Computed values

formula; space group; case; theory; remark; result
amorphous gallium zinc oxide with an atomic Ga:Zn ratio of 5:1; -; "O atom (neighbours Ga at 1.89 Å (which has 3 O), Ga at 1.98 Å (5 O), Ga at 2.06 Å (5 O); 3.02 Å from the defect) at an O vacancy (charge 0; the missing O was bonded to 3 Ga and 1 Zn; nearest metals Ga at 1.4 Å, Ga at 1.8 Å, Zn at 2.6 Å, Ga at 2.8 Å and Ga at 3.5 Å)"; HSE06 ΔSCF on r2SCAN geometries; "not checked against measurements; a learned potential made the glass; includes a lasting rearrangement of the glass"; O 1s core-level binding energy shift relative to the O average in the defect-free film -1.24 eV
low-density amorphous InGaZnO₄ (5.53 g/cm³); -; "O atom (bonded to 2 In and 1 Ga; 2.88 Å from the defect) at an O vacancy with one H 2.2 Å away (charge -1; as H on metal; the missing O was bonded to 2 In and 1 Ga; the metals nearest to the vacant site are In at 1.4 Å, In at 1.9 Å, Ga at 2.9 Å, Zn at 3.0 Å and Ga at 3.1 Å)"; LAK on r2SCAN geometries; "such values missed their lab check; a learned potential made the glass; it may ionize in a larger cell; metals trap two of the electrons, and in HSE06 such forms are almost never as stable as charge +1"; ¹⁷O quadrupolar coupling constant C_Q 3.56 MHz
hydroxylated m-ZrO₂(1̄11) slab with 4.5 bridge-bonded OH per nm² of surface; -; "C atom (bonded to 3 H and N; C-N 1.45 Å) of intact adsorbed Zr(NMe2)4, areal coverage of 0.75 per square nanometer"; PBEsol ΔSCF on r2SCAN+rVV10 geometries; "not checked against measurements; a bond of the surface opens"; ΔEB(C 1s) referenced to the mean of 8 C atoms bonded to 3 H and N in gas-phase TDMAZ -0.33 eV
amorphous Y2Si2O7; -; reaction Si-O + NH3 → Si-NH2 + H-O of one molecule with one Si-O bond, at one 1.65 Å bond picked for a low product, with the attacked Si bonded to 4 O, and the leaving O to 1 Si and 2 Y at angles of 92° and 122° to the bond; transition-state theory on r2SCAN+rVV10; "not checked against measurements; a learned potential made the glass; other bonds change too; includes the molecule's move from another atom, where it may react more easily; rough, as the saddle's unstable mode wasn't resolved; no tunnelling or back reaction"; "log10 prefactor (s⁻¹, incl. ZPE term, 25 °C) 13.9; log10 prefactor (s⁻¹, incl. ZPE term, 400 °C) 13.3; log10 prefactor (s⁻¹, incl. ZPE term, 900 °C) 13.0"
the reaction Ru(EtCp)2* → Ru(cyclo[C(CH2CH3)CCHCHCH])(EtCp)* + H* on Ru(10-15) precovered with 5.9 CO per nm²; -; 1.69 nm² cell; r2SCAN+rVV10//rev-vdW-DF2; "the same calculation in rev-vdW-DF2 missed its lab check on clean surfaces' barriers; an adsorbate's ring lies on the surface, and has nearly left its metal; the barrier may be too low, as DFT didn't follow the whole path"; energy barrier for the surface reaction from the adsorbed initial state 0.17 eV
IrO₂; P4₂/mnm; rutile type, shear system (010)[001], other stress components held at zero; r²SCAN; run without spin, though a magnetic state lies lower at the highest stress; "shortest Ir–O bond length at peak stress among bonds present in the unstrained crystal 1.91 Å; d_max(Ir–O) at peak stress over pairs that are neighbors at zero strain 2.19 Å"
metal-ferroelectric-metal stack of (111)-oriented Pca2_1 Hf₀.₅Zr₀.₅O₂ and Ir(111) electrodes at zero bias; -; 6 cation planes thick, ordered alloy, fcc Ir strained to fit the film, abrupt single-domain model, polarization counted from cubic fluorite, with 1/2 O added and 1/2 H added for each outermost cation at its top interface, polarized away from the top interface, at the interface that the polarization points away from; r2SCAN+rVV10; not checked against measurements; "2D density of Zr(film)···Ir(electrode) close contacts 4.4 per nm²; shortest contact distance between film Zr and electrode Ir atoms 3.77 Å; mean separation of film Zr and electrode Ir atoms in contact across the interface 3.78 Å"
clean GaN(101̄0) surface; -; "reaction PH3(g) → PH2* + H* (dissociative adsorption; PH2 goes to the Ga atom and H to the N atom) at two bonded surface atoms (bare Ga and bare N), surface cell area 1.32 nm²"; rev-vdW-DF2//r2SCAN+rVV10; r2SCAN+rVV10 missed its lab check on barriers; "activation barrier from the adsorbed state 0.81 eV; ΔETS with reactants at infinite separation as reference -0.10 eV; backward reaction barrier 2.09 eV"
the gas-phase dissociative electron attachment e⁻ + GeMe3(dmp) → GeMe3⁻ + dmp; -; dmp: 3-dimethylaminopropyl; PBE0-D3(BJ)//ωB97X-D3(BJ); not checked against measurements; 0 K thermochemical threshold energy 2.10 eV
Si-I; -; substitutional arsenic atom next to fluorine at an interstitial site, overall spin moment 0 μB when the defect charge is +2, 1 μB when it is +1; HISS; "one charge is never the lowest (negative U); the pair isn't bound at some charges"; "offset ΔQ of the potential energy curve minima for charge states +2 and +1 1.80 amu^½ Å; largest atom displacement on changing charge state, +2/+1 0.23 Å"
single Bi impurity in porous organosilicate glass (SiCOH) with methyl groups numbering two-thirds of the Si atoms; -; charge state q = -1, lowest-energy site per supercell, averaged over supercells; r²SCAN; the glass is a bond-switching model; "electrons lost by Bi according to Bader charge analysis -0.14 e; net spin magnetization 0.0 μ_B"
amorphous 2:3:1 indium-gallium-zinc oxide; -; "O atom (bonded to 2 In, 1 Ga and 1 Zn; 3.62 Å from the defect) at interstitial H (charge -1; as a hydroxyl; nearest metals Ga at 2.4 Å, Zn at 2.6 Å, In at 2.8 Å, Ga at 3.0 Å and Ga at 3.1 Å)"; HSE06 on r2SCAN geometries; "such values missed their lab check; a learned potential made the glass; metals trap two of the electrons, and in HSE06 such forms are almost never as stable as charge +1; includes a lasting rearrangement of the glass"; ¹⁷O quadrupolar coupling constant C_Q 3.67 MHz
reaction Si2H6* → 2 SiH3* on Ni-terminated δ-Ni2Si(100) (axes b < a < c) precovered with 5.7 Cl per nm²; -; 1.05 nm² surface supercell; r2SCAN+rVV10//rev-vdW-DF2; "the same calculation in rev-vdW-DF2 missed its lab check on clean surfaces' barriers; a lower path, on which other bonds change too, may exist"; "reverse reaction barrier with respect to separately adsorbed products 2.30 eV; transition-state energy relative to the gas-phase reactant -0.93 eV"
AlN(0001) with 3 F per 4 outermost Al atoms, after adsorbing 2.0 HF per nm²; -; surface unit cell of 1.00 nm²; RPBE//r2SCAN+rVV10; "a rebuilt layer, which a real surface needn't reach; the polar slab has an unscreened field"; vacuum potential energy step change from the unmodified surface, relative to the deep-slab potential 0.10 eV
4H-SiC; -; magnesium on the silicon site next to fluorine at an interstitial site, 4H polytype, charge +1, spin 1, on the quasi-cubic site of Si, about Cs symmetry, nucleus: Mg with 1 F at 1.78 Å, 4 C at 2.03 to 2.23 Å and 3 Si at 2.55 to 2.58 Å, part of the defect, 2.12 Å from the atom with the most spin; DD-PBE0 on HSE06 geometries; the isotropic part lacks core polarization; "²⁵Mg isotropic hyperfine coupling constant 4.41 MHz; anisotropic ²⁵Mg hyperfine coupling constant b (A∥ = a + 2b) 1.67 MHz"
the third transition state in the aqueous cleavage of the Si-N bond of Si(NHSiH3)(NH2)2-NHSiH3 (a cluster model of silicon nitride) by two HF; -; "3 further explicit waters, etchant at 1 mol/L, its parts already together, associative path; at this point: Si-F forms"; B3LYP-D4/C-PCM; -; "silicon–nitrogen separation along the bond to the leaving group 1.729 Å; absolute value of the imaginary frequency 72 1/cm; Si···F distance for the bond being formed 2.622 Å; angle of the bond being formed to the leaving-group bond 172 deg"
(100) crystal plane of beta-phase ZrF₄, as a surface; -; ligand transfer F* + TiBr4 → Br* + TiFBr3, which hands Br to a top Zr atom (originally bonded to 6 F), surface unit cell of 1.54 nm²; HSE06-D3(BJ)//r2SCAN+rVV10; not checked against measurements; "adsorption energy before reaction (negative if bound) -0.94 eV; energy of the separated products relative to the separated reactants 0.06 eV; E(adsorbed products) − E(separated reactants) -0.83 eV; ΔE_des of the gaseous product 0.88 eV"
cubic BN; -; oxygen on the nitrogen site next to sulfur on the nitrogen site, charge 0, atom: O with 3 B at 1.46 to 1.58 Å, part of the defect; PBEsol ΔSCF on r2SCAN geometries; such values missed their lab check; O 1s core-level shift with respect to O_N in the +1 charge state -2.40 eV
wet-etch step in which aqueous F⁻ breaks the In-O bond of the In₂O₃ cluster model InCl₂(H₂O)-OIn(OH)₂(H₂O); -; 3 additional explicit H₂O, etchant at 1 mol L⁻¹, path starting with binding of the new group at the metal center; ωB97M-V/C-PCM//B3LYP-D4; "this method missed its lab check; the metal has fewer neighbors than in many solids, so may react far more easily than its film; the metal may hold too few waters; ωB97M-V's barriers on metals are below measured ones; forms with a further bridge, which can be much lower, were left out"; "Gibbs free energy barrier at 25 °C (largest rise from the reactants or any preceding minimum) 50.9 kJ mol⁻¹; log10 of the reaction rate per bond in 1/s from the Eyring equation at 25 °C with 1 M etchant 3.9"
bare Ta(110); -; ordered monolayer of the sulfonic acid C12H26O3S (R-SO3H → RSO3* + ½ H2, R = dodecyl), 3.72 molecules per nm², 2 per cell; rev-vdW-DF2; "this kind of calculation missed its lab check; such tilts were far too large"; mean chain tilt from the substrate normal 50 deg
H_ad on the Si-terminated NbSi₂(101̄2) slab already carrying 5.9 C adatoms per nm²; -; 1.53 nm² surface supercell; rev-vdW-DF2; "the surface itself rearranges; the layer rearranges into a lower form than its reference; the layer has a lower arrangement that the search missed; the search may have missed a lower arrangement of the layer; the layer is metastable"; "net Bader charge of the adsorbate -0.54 e; Δφ on adsorption -0.02 eV; highest harmonic vibrational frequency of the adsorbate 1256 1/cm"
SiH2Cl adsorbed on Si-terminated tetragonal MoSi2(112) precovered with 8.1 Cl per nm²; -; 1.24 nm² cell; rev-vdW-DF2; "this method missed its lab check on clean surfaces; the surface itself rearranges; the layer rearranges into a higher form than its reference, and a lower one may exist; an adsorbed state may be short-lived; the layer has a lower arrangement that the search missed; may include a further rebuilding of the surface"; shift in adsorption energy vs. the clean surface (positive if weaker) 1.20 eV
shorted MIM capacitor with a wurtzite AlN(0001) dielectric and Pt(111) electrodes; -; 8 cation planes thick, fcc Pt strained to fit the film, abrupt single-domain model, with 1/3 N removed and 1/3 O added for each outermost cation at its top interface, polarized toward the top interface; LDA on r2SCAN+rVV10 geometries; "not checked against measurements; an electrode reconstructed; an electrode reconstructed in the reference capacitor"; electron barrier shift ΔΦe at the upper interface (nonstoichiometric minus stoichiometric) -0.72 eV
amorphous Ta₂O₅ surface with OH at an areal density of 4.7 nm⁻²; -; "C atom (in C2H3O2; bonded to 2 O and C) of reacted acetic acid (split into C2H3O2 (on Ta) and H (on O)), areal coverage of 0.79 per square nanometer"; PBEsol ΔSCF on r2SCAN+rVV10 geometries; "its lab check passed, but had no case like this; one small patch, and a learned potential made the glass; the surface is metastable, as it has a lower form; other products may be lower"; C 1s BE (vs. E_vac of the adsorbate-free surface, one-point calibration to experiment) 293.09 eV